| Crystal | Space group | System | Theory | Remark | Result |
|---|---|---|---|---|---|
| rhombohedral Ti<sub>3</sub>Ag<sub>3</sub>S<sub>8</sub> | R-3m, #166 | - | DFT (PBEsol) | - | second-order elastic constant C<sub>33</sub> 133.2 GPa; second-order elastic constant C<sub>44</sub> 4.27 GPa; highest Γ-point phonon frequency of the simulation cell 374.3 cm⁻¹; Hill-averaged Poisson ratio 0.426 |
| YSc4O | Cmcm | In substituting for Y, 1 in 4 | DFT (r2SCAN) | - | DOS near E<sub>F</sub> (about ±0.4 eV) 1.034 states/eV per atom |
| Ti2NbSn | Fm-3m | neutral Ti vacancy, 32-atom cell | hybrid DFT (HSE06) | - | DOS near E<sub>F</sub> (about ±0.4 eV) 0.602 states/eV per atom |
| monoclinic Ca<sub>2</sub>ZnNAs | P2<sub>1</sub>/m, #11 | - | hybrid DFT (HSE06) | - | theoretical VBM–CBM gap 1.53 eV |
| trigonal Ti<sub>2</sub>Ni<sub>3</sub>Si<sub>4</sub> | P-3m1, #164 | substitutional Ta on the Ti site (Ta<sub>Ti</sub>), substituted fraction x = 1/8 | DFT (r2SCAN) | - | a 3.803 angstrom; c-axis length 10.11 angstrom; mean distance between the dopant and its 3 nearest neighbours 2.422 angstrom; relative variation of the volume per atom 0.186 % |
| orthorhombic SrAuSn<sub>2</sub>(0 0 1) | Cmcm, #63 | 4.6 Å thick film | PET-MAD-S 1.6 (machine-learned potential) | - | E<sub>surf</sub> 0.61 J/m^2 |
| triclinic Pb<sub>4</sub>Hf<sub>2</sub>Ti<sub>2</sub>SeO<sub>11</sub> | P1, #1 | closely spaced dopants | DFT (PBEsol) | doubtful: two programs disagree under PBEsol | pair interaction energy E<sub>int</sub> (negative values indicate attraction) -1.149 eV |
| orthorhombic Cs<sub>2</sub>RbMnO<sub>4</sub>(1 0 0) | Imm2, #44 | 6.3 Å thick film | DFT (r2SCAN) | - | E<sub>surf</sub> 0.33 J/m^2 |
| hexagonal NbAuAl(11-20) | P6<sub>3</sub>/mmc, #194 | 4.4 Å thick film | DFT (r2SCAN) | - | E<sub>vac</sub> − E<sub>F</sub> 4.75 eV |
| orthorhombic HfTi<sub>4</sub>Mo<sub>3</sub>Si<sub>8</sub> | Pmm2, #25 | substitutional Ge on the Si site (Ge<sub>Si</sub>) (site 2 of 4), substituted fraction x = 1/16 | DFT (PBEsol) | - | a 3.105 angstrom; unit-cell edge length b 8.018 angstrom; c-axis length 9.526 angstrom; mean distance between the dopant and its 12 nearest neighbours 2.816 angstrom; relative variation of the volume per atom 0.458 % |
| Pb2CdSe3 | P-3m1 | neutral Pb-on-Cd antisite, 24-atom cell | mTASK | - | theoretical width of the largest electronic gap close to E<sub>F</sub> 1.086 eV; theoretical HOMO-LUMO gap 1.086 eV |
| cubic NbSi(0 0 1) | P2<sub>1</sub>3, #198 | 5.0 Å thick film | optB88-vdW | - | theoretical VBM–CBM gap 0.00 eV |